compound	case	method	remark	O 1s binding energy shift in the initial-state approximation, relative to the O mean in the pristine film [eV]	O 1s binding energy shift in the initial-state approximation, relative to the same atom without the defect [eV]
reduced-density amorphous InGaZnO4 (ρ = 4.75 g cm⁻³)	O atom (bonded to 3 In and 1 Ga; to 2 In and 1 Ga without the defect; 3.90 Å from the defect) at an O vacancy (charge 0; the missing O was bonded to 3 In; nearest metals In at 1.9 Å, In at 2.1 Å, In at 2.4 Å, Ga at 3.3 Å and Ga at 3.6 Å)	DFT-r2SCAN	not checked against measurements; a learned potential made the glass; with the core hole its sign may differ	0.60	0.23